DFT results

crystal	symmetry	method	result
tetragonal KCuFeSe2	I-4m2, #119	r2SCAN	ab-plane hole mass 4.2 mₑ; effective hole mass along the crystallographic c axis 7.4 mₑ
triclinic C26H36B10O8	P-1, #2	r2SCAN+rVV10	m_h* (12° from c) 0.71 mₑ; hole effective mass at 18 degrees from the crystallographic a direction 5.0 mₑ
triclinic C14H12N2O4	P-1, #2	r2SCAN+rVV10	effective mass of holes at 2° to the bc-plane normal 15 mₑ; hole effective mass at 3° from the b axis 31 mₑ
monoclinic Ga2TeSeS	Cc, #9	r2SCAN+rVV10	m_h* (5° from c) 0.46 mₑ; effective mass of holes at 5° to the bc-plane normal 1.8 mₑ; hole eff. mass (b direction) 1.9 mₑ
orthorhombic SrYON	Pbcm, #57	r2SCAN	effective hole mass along the crystallographic c axis 0.22 mₑ; hole eff. mass (b direction) 1.1 mₑ; hole effective mass along the a axis 28 mₑ
monoclinic AgMg3Cl8	C2/m, #12	r2SCAN+rVV10	hole effective mass at 14 degrees from the crystallographic a direction 1.3 mₑ; hole eff. mass (b direction) 2.8 mₑ; hole effective mass at 14° from the c* axis 3.5 mₑ
RbKGa2H8	R-3	r2SCAN	ab-plane hole mass 3.3 mₑ; effective hole mass along the crystallographic c axis 6.9 mₑ
tetragonal CsNa2BN2	I4/mmm, #139	r2SCAN	ab-plane hole mass 5.2 mₑ; effective hole mass along the crystallographic c axis 1.4 mₑ